{"compound": "orthorhombic Sr3P4", "space_group": "Fdd2", "method": "HSE06@PBE", "calculated E_g (direct) [eV]": 1.702}
{"compound": "rhombohedral ordered SnSe0.5Te0.5", "space_group": "R-3m", "method": "PBE", "remark": "without LO-TO splitting", "top zone-centre optical mode [cm⁻¹]": 125}
{"compound": "orthorhombic Ta2Au2P3Cl3", "space_group": "Amm2", "method": "PBE", "N(E) within ~0.2 eV of E_F [states/eV per atom]": 0.396}
{"compound": "HfTiO4", "space_group": "P21", "method": "HSE06", "calculated band-gap energy [eV]": 4.35, "measured": "HfTiO4 (orthorhombic, Pbcn): optical gap 3.42 eV (film, annealed, indirect allowed transition, XPS Hf:Ti 0.38:0.62, optical absorption)"}
{"compound": "CsPbCl3", "space_group": "R3m", "system": "-1% biaxial strain in the (0001) plane", "method": "PBEsol", "remark": "without LO-TO splitting", "top zone-centre optical mode [cm⁻¹]": 140}
{"compound": "ScPb2TaO6", "space_group": "Amm2", "system": "+3% biaxial strain in the (100) plane", "method": "PBE", "calculated band-gap energy [eV]": 2.83}
{"compound": "hexagonal ordered InGa0.5Al0.5O3", "space_group": "P-6m2", "system": "under biaxial strain of -1% in the (0001) plane", "method": "MACE-MPA-0 (machine-learned potential)", "strain energy [meV per atom]": 2.159, "average in-plane stress (tensile positive) [GPa]": -3.059}
{"compound": "InAlPAs", "space_group": "P3m1", "system": "-0.8% biaxial strain in the (0001) plane", "method": "PBE", "perpendicular strain ε_⊥ along the (0001) normal [%]": 0.387}